Crystal; System; Functional; Rise of the leaving fragment at t = 107.06 fs [angstrom]; Rise of the leaving fragment at t = 143.96 fs [angstrom]; Rise of the leaving fragment at t = 184.58 fs [angstrom]
initially bare monoclinic HfO2(-111), then modified (O replaced by 2 Cl: 0.8 per nm²); recoil ejection of Hf from the surface, kick along the outward normal to the Hf atom, which has 5 Hf-O and 2 Hf-Cl bonds to the surface and lies 1.77 Å below the highest atom, 1.31 nm² cell at 0 K, one trajectory after a recoil of 25.53 eV, the departing fragment being the kicked atoms with any ligands that hung on them, less any that have broken away; r²SCAN molecular dynamics; 3.53; 4.02; 4.53